Computed values

According to PET-OMAD-S (machine-learned potential), Cl replacing Te in skippenite (Bi$_2$Se$_2$Te) (space group R$\bar{3}$m) (substituted fraction x = 1/7) (remark: doubtful: it includes the strain energy of another functional's geometry) has a ΔE$_{sub}$ of -0.93 eV. At the r2SCAN meta-GGA level, Na substituting for Rh in NbRh (space group P4/mmm) (1 in 16) (remark: doubtful) shows a ΔE$_{sub}$ of 3.36 eV. At the DFT (PBEsol) level, Ti replacing Ga in 2H-CuGaO$_2$ (space group P6$_3$/mmc) (substituted fraction x = 1/8) shows a ΔE$_{sub}$ of -1.88 eV. At the BEEF-vdW level, Te substituting for Se in SbSeCl (space group P63mc) (1 in 18) shows a ΔE$_{sub}$ of 0.22 eV. According to r2SCAN meta-GGA, Mo replacing W in Ta$_3$W (space group P4/mmm) (substituted fraction x = 1/8) has a ΔE$_{sub}$ of -0.15 eV. At the DFT-LDA level, Ta substituting for Mg in MgCu2SiS4 (space group Pmn21) (1 in 4) (remark: doubtful: it includes the strain energy of another functional's geometry) shows a ΔE$_{sub}$ of 4.09 eV. According to PET-MAD-S 1.6+D3(BJ) (machine-learned potential), P replacing S (site 1 of 7) in ordered InSe$_{0.125}$S$_{0.875}$ (space group Pm) (substituted fraction x = 1/14) has a ΔE$_{sub}$ of 1.76 eV. According to optB86b-vdW, Be substituting for Cd in CdCN2 (space group R-3m) (1 in 13) (remark: doubtful: it includes the strain energy of another functional's geometry) has a ΔE$_{sub}$ of -1.25 eV. At the MACE-MPA-0 (machine-learned potential) level, Ge replacing In (site 1 of 2) in Y$_3$Sc$_3$In$_2$N$_8$ (space group Pm) (substituted fraction x = 1/4) shows a ΔE$_{sub}$ of 0.59 eV. According to r2SCAN+rVV10, Mn replacing Cr in CrN (space group I4/mmm) (substituted fraction x = 1/16) has a ΔE$_{sub}$ of 0.64 eV. At the r2SCAN+SOC level, Re substituting for Mo in MoPt2Cu (space group P4/mmm) (1 in 8) shows a ΔE$_{sub}$ of 0.47 eV. According to rVV10, Si replacing Ge (site 2 of 2) in Sn$_2$Ge$_4$Te$_7$ (space group R$\bar{3}$m) (substituted fraction x = 1/16) has a ΔE$_{sub}$ of 0.61 eV. At the DFT (PBEsol) level, Zn replacing Li in K$_2$LiSb (space group Cmcm) (substituted fraction x = 1/8) (remark: doubtful) shows a ΔE$_{sub}$ of 1.01 eV. At the DFT-LDA level, Sr replacing Rb (site 2 of 2) in ordered Cs$_{0.2}$Rb$_{0.8}$I (space group R$\bar{3}$m) (substituted fraction x = 1/12) (remark: doubtful: it includes the strain energy of another functional's geometry) shows a ΔE$_{sub}$ of 1.09 eV. According to HSE06 hybrid DFT, Lu replacing Y in Y$_2$Sc$_3$In$_3$N$_8$ (space group C2/m) (substituted fraction x = 1/4) has a ΔE$_{sub}$ of -0.23 eV. At the TM level, Au substituting for Rh in ZrRhP (space group Pnma) (1 in 8) (remark: doubtful: it includes the strain energy of another functional's geometry) shows a ΔE$_{sub}$ of 2.34 eV. At the DFT (PBEsol) level, N replacing Ge (site 2 of 5) in Ge$_5$Si (space group P2$_1$) (substituted fraction x = 1/20) shows a ΔE$_{sub}$ of 1.10 eV. According to HSE06 hybrid DFT, Cl replacing O (3-fold site) in La$_2$PbSnO$_6$ (space group R3) (substituted fraction x = 1/24) (remark: doubtful) has a ΔE$_{sub}$ of 3.13 eV. At the DFT (PBEsol) level, As replacing Te in Li$_2$PdTeO$_6$ (space group R3) (substituted fraction x = 1/4) shows a ΔE$_{sub}$ of 0.43 eV. At the DFT (PBEsol) level, Mg replacing Zn (site 2 of 2) in Hf$_2$Zn$_3$Ga (space group Fmmm) (substituted fraction x = 1/18) shows a ΔE$_{sub}$ of 0.96 eV. According to r2SCAN+D3(BJ), Mo replacing Zr (8-fold site) in Zr$_5$Si$_3$N (space group P6$_3$/mcm) (substituted fraction x = 1/20) has a ΔE$_{sub}$ of 0.28 eV. According to DFT (PBEsol), Cd replacing Ag in RbAgHgSe$_2$ (space group C2/m) (substituted fraction x = 1/6) has a ΔE$_{sub}$ of -0.24 eV. According to r2SCAN meta-GGA, Ge replacing Al (site 2 of 3) in SrGa$_2$Al$_6$ (space group P4/mmm) (substituted fraction x = 1/24) (remark: doubtful) has a ΔE$_{sub}$ of 0.58 eV. According to PET-OMat-S (machine-learned potential), Pd substituting for Ni (site 1 of 4) in NbNi9Si2 (space group P4/mmm) (1 in 36) has a ΔE$_{sub}$ of 0.36 eV. At the r2SCAN+SOC level, Sb replacing Mg (11-fold site) in beta′-Mg$_9$Si$_5$ (substituted fraction x = 1/18) (remark: doubtful: it includes the strain energy of another functional's geometry) shows a ΔE$_{sub}$ of 1.57 eV. At the HSE06 hybrid DFT level, As replacing Sb in Sc$_4$SbTe$_3$ (space group Cmmm) (substituted fraction x = 1/4) (remark: doubtful: it includes the strain energy of another functional's geometry) shows a ΔE$_{sub}$ of -1.25 eV. At the PET-MAD-S 1.6 (machine-learned potential) level, K substituting for Ba in BaSrGe2 (space group Pmc21) (1 in 8) shows a ΔE$_{sub}$ of 1.08 eV. At the DFT (PBEsol) level, Ge substituting for Ga (5-fold site) in Ca2Zn4Ga3Al (space group C222) (1 in 9) shows a ΔE$_{sub}$ of -0.22 eV. According to r2SCAN meta-GGA, Te substituting for Ge (site 2 of 2) in 4H-Ge (space group P63/mmc) (1 in 72) (remark: doubtful) has a ΔE$_{sub}$ of 1.58 eV. According to r2SCAN+D3(BJ)+SOC, Ga substituting for Hg (site 1 of 3) in Cd3Hg3S5Se (space group P1) (1 in 9) (remark: doubtful: it includes the strain energy of another functional's geometry) has a ΔE$_{sub}$ of -0.72 eV. According to r2SCAN meta-GGA, Be substituting for Sn in Ta3Sn (space group Pm-3n) (1 in 8) has a ΔE$_{sub}$ of 1.31 eV. According to DFT (PBEsol), Pd substituting for Au (site 1 of 2) in Sr4Au3Bi (space group I4/mmm) (1 in 15) has a ΔE$_{sub}$ of 0.64 eV.